Formula & Space group & Case & Functional & Remark & Result \\
\hline
monoclinic gallium sesquioxide & - & Pd$_\text{Ga}$, octahedral Ga site, charge +1, no free-carrier scattering, 1e20 defects/cm³ & HSE06 (partly with r2SCAN force constants) + T-matrix and Boltzmann transport & the same calculation in r2SCAN missed its lab check on dopants that give free carriers; the defect's scattering is probably a little low & mean phonon scattering rate at 1.5 THz due solely to defect-induced IFC changes 0.55 ns⁻¹; mean phonon scattering rate at 2 THz due solely to defect-induced IFC changes 2.4 ns⁻¹; mean phonon scattering rate at 3 THz due solely to defect-induced IFC changes 9.8 ns⁻¹; mean phonon scattering rate at 4 THz due solely to defect-induced IFC changes 37 ns⁻¹; mean phonon scattering rate at 6 THz due solely to defect-induced IFC changes 49 ns⁻¹ \\
wurtzite zinc monoxide & P6$_3$mc & Mn$_\text{Zn}$, charge +1, 4 unpaired electrons, no free-carrier scattering, 1e20 defects/cm³ & r2SCAN + T-matrix and Boltzmann transport & this method missed its lab check on dopants that give free carriers; the defect's scattering is probably a little low; leaves out scattering by the defect's spin or reorientation; the longest shear waves are probably too slow & mean phonon scattering rate at 0.5 THz due solely to defect-induced IFC changes 0.082 ns⁻¹; mean phonon scattering rate at 1 THz due solely to defect-induced IFC changes 0.88 ns⁻¹ \\
c-boron monophosphide & - & Cl$_\text{i}$, charge +1, no free-carrier scattering, 1e20 defects/cm³ & r2SCAN + T-matrix and Boltzmann transport & this method missed its lab check on dopants that give free carriers & mean phonon scattering rate at 1.5 THz due solely to defect-induced IFC changes 0.033 ns⁻¹; mean phonon scattering rate at 2 THz due solely to defect-induced IFC changes 0.11 ns⁻¹; mean phonon scattering rate at 3 THz due solely to defect-induced IFC changes 0.64 ns⁻¹; mean phonon scattering rate at 4 THz due solely to defect-induced IFC changes 2.9 ns⁻¹; mean phonon scattering rate at 6 THz due solely to defect-induced IFC changes 85 ns⁻¹; mean phonon scattering rate at 8 THz due solely to defect-induced IFC changes 93 ns⁻¹ \\
zinc-blende aluminum monophosphide & - & Fe$_\text{Al}$, neutral, 5 unpaired electrons, 1e20 defects/cm³ & HSE06 (partly with r2SCAN force constants) + T-matrix and Boltzmann transport & the same calculation in r2SCAN missed its lab check; leaves out scattering by the defect's spin or reorientation & mean phonon scattering rate at 1 THz due solely to defect-induced IFC changes 0.050 ns⁻¹; mean phonon scattering rate at 1.5 THz due solely to defect-induced IFC changes 0.26 ns⁻¹; mean phonon scattering rate at 2 THz due solely to defect-induced IFC changes 0.87 ns⁻¹; mean phonon scattering rate at 3 THz due solely to defect-induced IFC changes 5.6 ns⁻¹; mean phonon scattering rate at 4 THz due solely to defect-induced IFC changes 19 ns⁻¹; mean phonon scattering rate at 6 THz due solely to defect-induced IFC changes 31 ns⁻¹ \\